1. RhNiLaP2 (P4/nmm): DFT (r2SCAN) colour CIELAB (L*) 76, colour CIELAB (a*) -2, colour CIELAB (b*) 6, colour CIELAB (C*) 6
2. V2CrTe4 (Cm): DFT (r2SCAN) sizes of spin moments (with spin-orbit coupling, Cr) 3.34 μB, sizes of spin moments (with spin-orbit coupling, V) 2.31 μB, sizes of spin moments (with spin-orbit coupling, Te) 0.16 μB, net spin moment (with spin-orbit coupling) 8.06 μB per formula unit
3. MnZr3 (P4/mmm): DFT (r2SCAN) net magnetic moment 0.00 μB per atom
4. C14H14BrNO2 (Cc): r²SCAN+rVV10 shifted to the HSE06 gap onset of direct absorption at 1 per μm 5.57 eV, computed onset above band gap 0.06 eV, onset of direct absorption at 10 per μm 5.78 eV, direct absorption at 589 nm 0.00 per μm, efficiency of an ideal solar cell 0.5 μm thick by direct absorption 0.0 %
5. Pt4Co5 (I4/mmm): DFT (r2SCAN) (remark: metallic, and in good metals electrons carry most of the heat) electronic thermal conductivity by Wiedemann Franz at 300 K (PBEsol) 120 W/(m K), bulk over shear modulus 2.55, longitudinal sound speed 4.77 km/s, transverse sound speed 2.42 km/s, mean sound speed 2.71 km/s, Debye temperature 343 K, minimum lattice thermal conductivity 0.97 W/(m K)
6. Pt2CuK2O6 (C2/m): r²SCAN+U site moments (Cu) 0.71 μB
7. HfIn2Se3 (P21/m): DFT (r2SCAN) r2SCAN gap without the coupling 0.12 eV
8. YFeCuGe2 (I-4m2): DFT (r2SCAN) net magnetic moment 0.00 μB per atom
9. SrCaLa14 (P4/mmm): DFT (r2SCAN) states at the Fermi level per eV per atom of its element (Sr 4d) 0.45, states at the Fermi level per eV per atom of its element (Ca 3d) 0.38, states at the Fermi level per eV per atom of its element (La 5d) 0.76, states at the Fermi level per eV per atom of its element (La 4f) 0.082
10. AlGa2Ti6 (P-62m): DFT (r2SCAN) largest spin moment within a sphere 0.71 μB
11. Cu2AuAl (I4/mmm): DFT (r2SCAN) mean Bader charge (Cu) -0.11 e, mean Bader charge (Au) -1.54 e, mean Bader charge (Al) 1.76 e
12. ZrCaCl6 (P-31c): r²SCAN+rVV10 shifted to the HSE06 gap refractive index at 589 nm (across c) 1.90, refractive index at 589 nm (along c) 1.91